Computed values

Formula	Space group	System	Theory	Remark	Result
Li₆Rh₄Pt₈Ge₃Si₃	No. 12	(100) face	DFT-r2SCAN	on (100), C next to Pt, O to Li and Si	barrier to splitting adsorbed CO2 in r2SCAN 0.52 eV
LaCu₅Sn	No. 62	-	DFT-r2SCAN	-	bulk modulus 107 GPa
Y₂₀Hf₉N₃₂	No. 155	ion: Cu, by: interstitial, directions: 1	HSE06 (on a learned potential's structures, which DFT didn't relax again where its forces were small, with any size correction from that potential's own relaxations, and in HSE06's lattice)	-	migration barrier for interstitial Cu along the easiest path, by HSE06 5.87 eV
YHfPt₆	No. 166	-	DFT-r2SCAN	-	net moment 0.00 μB/atom
tristrontium tungstate	No. 148	neutral oxygen vacancy, under oxygen-rich conditions	DFT-r2SCAN	-	defect formation energy 6.26 eV
CoNiBeSi	No. 4	-	DFT-r2SCAN	-	density 6.44 g/cm³; energy above competing phases 98 meV/atom; cohesive energy 4.87 eV/atom; states at Fermi level 0.31 per eV per atom
Pr₃RhTe₄	No. 122	U: 5, valence: 3	r2SCAN+U, with Pr³⁺ and U = 5 eV	-	position of the highest filled 4f level by r2SCAN+U -4.7 eV; position of the lowest empty 4f level by r2SCAN+U 1.0 eV
KNaInAlF₆	No. 216	-	r2SCAN+rVV10	-	net moment 0.00 μB/atom
Ti₂Au₂N	No. 164	-	DFT-r2SCAN	-	shear modulus 41 GPa; Young's modulus 114 GPa
YbGe₂As₂	No. 166	-	r2SCAN+D4	-	exfoliation energy 40.7 meV/Å²; exfoliation energy without the dispersion term 28.1 meV/Å²
LiMgScNb₆O₁₁	No. 11	-	DFT-r2SCAN	-	density 5.59 g/cm³; cohesive energy 6.58 eV/atom
HfTiN₂	No. 166	-	DFT-r2SCAN	-	bulk modulus 274 GPa